Calculations on a sheet of Sn2Ge2SeS7 with PBEsol yield a mean electron effective mass of 0.39 m_e.
Calculations on SnSSe (P3m1) with LDA (VWN) yield a mean electron effective mass of 0.29 m_e.
With PBE, we obtain for Mg8ZnCdO10 (C2/m) a mean electron effective mass of 0.32 m_e.
With LAK, we obtain for Mg2Ge2AsP3 (C2) (remark: doubtful) a mean electron effective mass of 0.70 m_e.